With r2SCAN, we obtain for As₂Co₄Y (P4₂/mnm) a magnetic moment of 0.86 μB/atom.
With r²SCAN+U, we obtain for K₃O₈P₂Pu (P2₁/m) a magnetic moment of 0.36 μB/atom.
With r²SCAN+U+rVV10, we obtain for Br₃V (P1̄) a magnetic moment of 0.50 μB/atom.
Calculations on FeSe₈Zr₄ (C2/m) with r2SCAN yield a magnetic moment of 0.00 μB/atom.
Calculations on AcAsO₆V (P312) with r²SCAN+U yield a magnetic moment of 0.00 μB/atom.
With r2SCAN, we obtain for In₃Pd₂ScTi₂ (Amm2) a magnetic moment of 0.00 μB/atom.
Calculations on CrInNa₂Se₄ (P2/m) with r2SCAN yield a magnetic moment of 0.00 μB/atom.
With r²SCAN+U, we obtain for Ca₇Mn₇O₂₃SrTi (P1) a magnetic moment of 0.59 μB/atom.
With r²SCAN+U+rVV10, we obtain for CuF₁₂Os₂ (P1̄) a magnetic moment of 0.00 μB/atom.
With r2SCAN, we obtain for Ca₂Cl₃O₂ (C2/m) a magnetic moment of 0.00 μB/atom.
Calculations on Cu₃O₆Sr₂Y (P4/mmm) with r²SCAN+U yield a magnetic moment of 0.00 μB/atom.
Calculations on GaLa₂Ni₉ (Cmmm) with r2SCAN yield a magnetic moment of 0.15 μB/atom.
Calculations on CrO₆Rh₂ (P3̄1m) with r2SCAN yield a magnetic moment of 0.00 μB/atom.
Calculations on SrMn(AsO4)2 (C2/m) with r²SCAN+U yield a magnetic moment of 0.00 μB/atom.
Calculations on Br₆FrMo (C2/c) with r²SCAN+U+rVV10 yield a magnetic moment of 0.12 μB/atom.
Calculations on Ge₂SiV₅ (I4/mcm) with r2SCAN yield a magnetic moment of 0.00 μB/atom.